compound; space group; case; theory; mean Si–O distance (defect Si to 2 O neighbours) [Å]; bond length r(F–Hf) in the defect centre [Å]
HfZrO4 (hafnium zirconate); Pc; defect pair of a F atom occupying an O lattice site and a Si atom occupying a Hf lattice site, polar orthorhombic phase, Hf and Zr in alternate (001) planes, charge -1, at a 4-fold site of O, C1 symmetry; HSE06 at r²SCAN's lattice; 1.768; 2.121